According to r2SCAN, substitutional selenium in Si (lowest-energy configuration for each charge state) has an isotropic principal value of the elastic dipole (positive if it expands the crystal) (charge 0) of 2.5 eV.